Computed values

* ordered Rb0.5Cs0.5ZnAs in No. 164: DFT (PBEsol) (remark: without LO-TO splitting) highest zone-center phonon 234 cm⁻¹